DFT results

rev-vdW-DF2 gives the reaction Ru(CH3C(CH)CHC(CH2)CH3)(dmpd)* → Ru(dmpd)* + CH3C(CH)CHC(CH2)CH3* on Ru(10-15) (dmpd: 2,4-dimethylpentadienyl) (remark: the barrier may be far too high, as the path may not begin at the reactant's lowest pose) a breaking Ru-C bond distance at the TS of 3.05 Å, a modulus of the imaginary harmonic frequency of the transition structure on a rigid slab of 56 1/cm, a net Bader charge of the adsorbate at the transition state of -0.87 e and a zero-point vibrational energy correction to the forward reaction barrier of -0.03 eV.

transition-state theory on rev-vdW-DF2//r²SCAN+rVV10 predicts that the reaction [C6H6N]* + Mo(NtBu)2(NMe2)2 → NMe2* + [C6H6N]Mo(NtBu)2(NMe2) (Mo(NtBu)2(NMe2)2 = bis(tert-butylimido)bis(dimethylamido)molybdenum) at a full inhibitor layer of aniline (bound by aniline + OH* → C6H6N* + H2O; 4.5 per nm²) on a-Al2O3 (7.2 OH/nm²) (1.11 nm² cell, gas at 10 Pa) (remark: not checked against measurements; a higher saddle may lie on the way; a surface atom is drawn up, over an unknown barrier; an inhibitor lifts off the surface, over an unknown barrier; crowded by its periodic images; from a constrained structure, not a true saddle; includes a rearrangement of the surface; one patch of a glass that a learned potential made; the slab has a lower form; the top may be a constrained point on the way into the layer; with estimated vibrations) has a log10 of the net turnover frequency in s⁻¹ at 150 °C, neglecting competing reactions of -36.1, a log10 of the net turnover frequency in s⁻¹ at 250 °C, neglecting competing reactions of -29.5 and a log10 of the net turnover frequency in s⁻¹ at 350 °C, neglecting competing reactions of -25.6.

transition-state theory on rev-vdW-DF2//r²SCAN+rVV10 predicts that the reaction NH3(g) → NH2* + H* (dissociative adsorption) at two neighbouring rebonded atoms at a step's foot (bare Si and bare Si) on adsorbate-free Si(001)-2×1 with SB steps in the rebonded configuration (4.73 nm² cell) (remark: r2SCAN+rVV10 missed its lab check on barriers; its electronic state is in doubt; other bonds change too; the steps were kept buckled, though a level form with spins is lower in some methods) has a log10(k/s⁻¹) from the adsorbed state at 400 °C of 8.4, a log10(k/s⁻¹) from the adsorbed state at 600 °C of 9.3, a log10(k/s⁻¹) from the adsorbed state at 800 °C of 9.9 and a log10(k/s⁻¹) from the adsorbed state at 1000 °C of 10.3.

optB86b-vdW predicts that a 5-layer stack of BN in Ab Bc Cb Ac Cb stacking (sites lettered from the bottom, anions in capitals) (remark: not checked against measurements) has a lattice constant (fixed at the monolayer value) of 2.510 Å, an interlayer binding energy per interface of 25.47 meV/Å², a potential step ΔV (upper minus lower vacuum) of 139.1 mV and an out-of-plane polarization P_2D (positive upward) of 1.232 pC/m.

LAK on r²SCAN geometries predicts that an O atom (bonded to 2 In, 1 Ga and 1 Zn; 2.83 Å from the defect) at interstitial H (charge -1; as H on metal; nearest metals Zn at 1.6 Å, In at 2.0 Å, Zn at 3.0 Å, Ga at 3.1 Å and Zn at 3.2 Å) in amorphous In-Ga-Zn-O (In:Ga:Zn = 5:1:6) (remark: such values missed their lab check; a learned potential made the glass; usually not the lowest form at this charge) has a ¹⁷O quadrupolar coupling constant C_Q of -2.78 MHz.

HSE06 hybrid DFT gives a carbon divacancy (V(C)–V(C)) in 3C-carborundum (space group No. 216) (3C polytype, charge +1, spin 1/2, about Cs symmetry, nucleus: Si with 2 C at 2.02 Å and 3 Si at 2.38 to 2.63 Å, 2.63 Å from the atom with the most spin) (remark: the isotropic part lacks core polarization) a smallest-magnitude principal value of the ²⁹Si hyperfine tensor of 83.0 MHz, a ²⁹Si hyperfine parameter A2 (principal values ordered by magnitude) of 103 MHz and a largest-magnitude principal component of A(²⁹Si) of 115 MHz.

DFT (PBEsol) predicts that the B step edge (close-packed, triangular microfacet) on the (111) face of cobalt disilicide (fluorite structure, unreconstructed, terrace ending in a whole Si-Co-Si layer, one layer high, from the vicinal (110) surface with terraces 4.3 Å wide, third lowest-energy edge termination in PBEsol at midway chemical potentials, whose least coordinated atom is Co with 4 neighbours, with 1 fewer Si atom per period than the crystal and its terraces would have) has a step relaxation energy per period (unrelaxed minus relaxed) of 259 meV, a number of extra broken bonds per step period relative to the terraces (2.76 Å cutoff) of 5.33, a period along the step edge of 3.76 Å and a ledge height of 3.07 Å.

r2SCAN meta-GGA gives an Al-N3 dangling bond near the polar Al0.25Ga0.75N/Si3N4 interfaces (0.7 Å into the Al0.25Ga0.75N from interface 1, the metal face, (0001), of Al0.25Ga0.75N against Si3N4, total charge +1, reaction: Al-H + H on an anion → bare Al + H2) (remark: one path at one site in one model; not checked against measurements) an energy of the initial structure minus the summed energies of a lone neutral dangling bond, a gas-phase H2 molecule and a hole at the Al0.25Ga0.75N VB maximum of -3.24 eV, an E(TS) − E(neutral DB) − E(H2, gas) − E(hole at Al0.25Ga0.75N VBM) of -2.16 eV and a final-state energy relative to the isolated neutral dangling bond, gas-phase H2 and a hole at the Al0.25Ga0.75N VBM of -2.36 eV.